crystal, space group, system, method, result, observed
tetragonal Cu2MgSnTe4, I-42m, -, HSE06, theoretical least direct gap 0.93 eV, -
Sc5ZrN4, F222, (001) surface, r²SCAN+rVV10, surface energy 2.21 J/m2, -
orthorhombic Mg3In2AlP3Se2S, Pmn2_1, -, "HSE06 with spin-orbit coupling where it matters, at 300 K", density-of-states mass of the holes in HSE06 0.85 mₑ, -
Zr15Ag2Hg2Sb, R-3m, (10-11) surface, r²SCAN+rVV10, surface energy 1.97 J/m2, -
cubic PbV2O7 (100) surface, Pa-3, on: cation, r²SCAN+U, adsorption energy of H2O on a metal or metalloid ion -1.13 eV; adsorption energy of NH3 on a metal or metalloid ion -1.57 eV; adsorption energy of H2O on a metal or metalloid ion less that of NH3 0.44 eV, -
orthorhombic Mn2InN, Cmcm, -, r2SCAN, shear modulus 32 GPa; Young's modulus 82 GPa, -
monoclinic Cs2Cd2O3, P2_1/c, -, r²SCANh, theoretical least direct gap 2.02 eV; density 6.22 g/cm³; energy above competing phases 14 meV/atom, -
orthorhombic La2GaSe, Cmcm, -, PBEsol, bulk modulus 63 GPa, -
sulvanite-type Cu3TaS4, P-43m, -, r2SCAN, density 5.02 g/cm³; energy above competing phases -64 meV/atom; cohesive energy 4.64 eV/atom, -
monoclinic LaTa3N6, P2_1/m, -, r2SCAN, volume 11.9 Å³/atom, -
orthorhombic HfMoSi, Pnma, -, r2SCAN, theoretical band gap 0.00 eV, -
monoclinic Ag2Te3O8, P2_1/c, -, r2SCAN, volume 15.4 Å³/atom, -
trigonal Li6O2Te, P-31m, -, HSE06, theoretical band gap 3.61 eV, -
tetragonal Al4CO4, I-4, -, r2SCAN, formation energy -2.44 eV/atom, "Al4CO4 (phase not stated): formation enthalpy -557.8 kcal/mol (298 K, critically assessed value)"
ZnAl2SiN4, Pmc21, -, r2SCAN, shear modulus 130 GPa; Young's modulus 325 GPa, -
ThCr2Si2-type LuIr2Si2 (105) surface, I4/mmm, -, r2SCAN, work function 4.02 eV, -